FePdAs2Se2 [P21] by r2SCAN -> net spin moment 0.00 μ_B/atom
Nd2ZrVO6 [P21/c] by r2SCAN (remark: 4f moments left out) -> net spin moment 0.00 μ_B/atom